Computed values

crystal & space group & case & functional & remark & net spin moment of the cell [μB] & largest spin moment on one atom [μB] \\
\hline
tetragonal disodium chromate (Na$_2$CrO$_4$) & #121 & point defect V$_{\mathrm{Na}}^{0}$, 28-atom simulation cell & GGA-PBEsol & - & 1 & 0.079 \\
MgFe2P2O8 & P1 & neutral Mg interstitial, 26-atom cell & GGA-PBEsol & - & 14 & 3.090 \\
monoclinic Ge1 S2 Se4 Sn2 & #12 & point defect Bi$_{\mathrm{Sn}}$, 1 out of 6 & vdW-DF2 & doubtful & 0.001 & 0.000 \\
monoclinic Mg3 O4 V1 & #13 & point defect Vac$_{\mathrm{O}}^{0}$ (next to 4 Mg and 2 V), 32-atom simulation cell & r2SCAN meta-GGA & - & 0.000 & 2.301 \\
epsilon-indium(II) selenide & - & point defect Bi$_{\mathrm{Se}}$ (site 1 of 2), 1 out of 16 & rev-vdW-DF2 & doubtful & 0.256 & 0.020 \\
tavorite-type LiCoSO$_4$F & - & point defect Fe$_{\mathrm{Co}}$ (site 1 of 2), 1 out of 4 & r2SCAN meta-GGA & - & 13 & 3.541 \\
CsCrTe2 & R3m & neutral Te vacancy (site 1 of 2), 28-atom cell & MVS & - & 23 & 3.781 \\
rhombohedral Ir1 O6 Sr4 & #167 & point defect Cl$_{\mathrm{O}}$, 4.17% Cl substitution & GGA-PBEsol & - & 3 & 0.464 \\